First-principles data

* PdNi7Si8 (Cm): PBEsol volume 12.2 Å^3/atom
* Ga5N3As2 (C2): PBEsol median photon energy hν for optical transitions 4.449 eV
* HfZrLiCuSn4 (Pmm2): r2SCAN E_form -0.32 eV atom⁻¹
* CuIn5S4Se4 (P-42m): PBEsol bulk elastic modulus 34 GPa
* CdHgSeTe (R3m): r2SCAN calculated density 6.676 g/cm^3, ⟨d_NN⟩ 2.707 angstrom, cell length a 4.510 angstrom, lattice parameter c 22.01 angstrom, mean bond length between the Hg site and its 4 nearest neighbours 2.756 angstrom
* CaCu2Te2 (P-3m1): HSE06 calculated E_g^dir 2.182 eV, orientationally averaged effective hole mass (harmonic average) 0.264 m₀
* Hf2ZrO (Cc): LDA density of states within about 0.2 eV of the Fermi energy 0.354 states/eV per atom
* NbS2 (P-6m2), under 1 GPa pressure: rev-vdW-DF2 density of states within about 0.2 eV of the Fermi energy 0.891 states/eV per atom, average band velocity magnitude at E_F 2.457 10⁵ m/s
* HfTi2GeO8 (Cmmm): r2SCAN volume 10.7 Å^3/atom
* ordered AlAs0.375Sb0.625 (R3m), under 2 GPa pressure: HSE06 cell length a 4.191 angstrom, lattice parameter c 82.24 angstrom, calculated density 4.180 g/cm^3, ⟨d_NN⟩ 2.536 angstrom, minimum first-shell distance around Sb 2.600 angstrom, maximum first-shell Sb–neighbour separation r_max 2.638 angstrom
* Ta3Ag (Cmmm), under 8 GPa pressure: r2SCAN+rVV10 volume 17.0 Å^3/atom
* Al2MoC2 (P-6m2): WC (remark: doubtful: it includes the strain energy of another functional's geometry) E_form 0.17 eV atom⁻¹